Calculated properties

[DFT-PBEsol] MgPbO₂ in Amm2, No. 38, -1% equibiaxial strain in (010): d_max from O to its first coordination shell = 2.184 Å, out-of-plane strain ε⊥ for the (010) orientation = 0.219 %
[DFT (LDA)] Cu₂InAlO₄ in C2/m, No. 12, ε_[010] = +0.8%, uniaxial: d_max from O to its first coordination shell = 2.163 Å, mean transverse normal strain = -0.172 %
[DFT-PBE] HfZrO4 in Pmmn, +0.8% biaxial strain in the (001) plane: d_max from O to its first coordination shell = 2.084 Å, out-of-plane strain ε⊥ for the (001) orientation = -0.315 %
[DFT-PBE] Zn2InAl3O8 in Cm, +1% uniaxial strain along [100]: d_max from O to its first coordination shell = 2.229 Å, mean transverse normal strain = -0.266 %
[DFT-PBEsol] ZnNi₂O₄ in Imma, No. 74: d_max from O to its first coordination shell = 2.023 Å
[DFT-PBE] SrPbGeO₄ in P2₁2₁2₁, No. 19, +2.25% equibiaxial strain in (010): d_max from O to its first coordination shell = 1.808 Å, out-of-plane strain ε⊥ for the (010) orientation = -1.251 %
[DFT-PBEsol] LiMnPO4 in Pnma, +1.5% uniaxial strain along [001] (remark: not the ground state): d_max from O to its first coordination shell = 1.568 Å, mean transverse normal strain = -0.347 %
[DFT-PBE] LuTaO₄ in P2/c, No. 13, ε_[100] = +0.75%, uniaxial (remark: doubtful: this method may have relaxed the cell to another structure than the given one): d_max from O to its first coordination shell = 2.192 Å